First-principles data

A neutral Rh vacancy (next to 10 Ni and 2 Rh) in Rh3Ni5 (space group I-4m2) (32-atom cell) was studied in r2SCAN, where its density of states within about 0.4 eV of the Fermi energy equals 1.072 states/eV per atom, its spin polarisation in the vicinity of the Fermi level equals -53.13 %, its cell spin magnetic moment equals 29 μ_B and its maximum spin magnetic moment on a single atom equals 1.072 μ_B.

The neutral V$_{Al}$ defect (site 2 of 3) in Al3 Cu2 Ga1 (space group P$\bar{4}$m2) (supercell of 48 atoms) was studied in PBEsol, where its density of states within about 0.4 eV of the Fermi energy equals 0.338 states/eV per atom.

Co1 Ga3 Ge2 Sc3 (space group P31m) was studied in r2SCAN, where its density of states within about 0.4 eV of the Fermi energy equals 0.336 states/eV per atom.

Within WC, Cr4 Ta1 W1 (space group F$\bar{4}$3m) is found to have a density of states within about 0.4 eV of the Fermi energy of 1.262 states/eV per atom.

Within r2SCAN, a neutral Ti vacancy (next to 3 Ni, 7 Si and 2 Ti) in HfTi3Ni3Si5 (space group Pm) (24-atom cell) is found to have a density of states within about 0.4 eV of the Fermi energy of 0.618 states/eV per atom.

A neutral Ba-on-As antisite in Ba2As (space group Fm-3m) (24-atom cell) was studied in r2SCAN, where its density of states within about 0.4 eV of the Fermi energy equals 0.692 states/eV per atom.

F6 Hf1 Ti1 (space group Fm$\bar{3}$m) was studied in PBEsol, where its density of states within about 0.4 eV of the Fermi energy equals 0.443 states/eV per atom, its spin polarisation in the vicinity of the Fermi level equals 98.24 % and its maximum spin magnetic moment on a single atom equals 1.328 μ_B.

The neutral Fe$_{Zr}$ defect in Fe4 P2 Zr1 (space group P4$_{2}$/mnm) (supercell of 28 atoms) was studied in optB88-vdW, where its density of states within about 0.4 eV of the Fermi energy equals 0.942 states/eV per atom, its spin polarisation in the vicinity of the Fermi level equals -16.39 %, its cell spin magnetic moment equals 28.78 μ_B and its maximum spin magnetic moment on a single atom equals 2.936 μ_B.

Ba8Au5Ag (space group I-4) was studied in OFR2, where its density of states within about 0.4 eV of the Fermi energy equals 0.816 states/eV per atom.

Hf2RuAl3 (space group P63/mmc) was studied in vdW-DF-cx, where its density of states within about 0.4 eV of the Fermi energy equals 0.759 states/eV per atom.

Within PBEsol, Ta substituting for Ti in HfTiIr2Co2Zn2 (space group P-4m2) (1 in 4) is found to have a density of states within about 0.4 eV of the Fermi energy of 0.462 states/eV per atom.

Within BEEF-vdW, S2 Ta1 (space group R$\bar{3}$m) is found to have a density of states within about 0.4 eV of the Fermi energy of 0.454 states/eV per atom.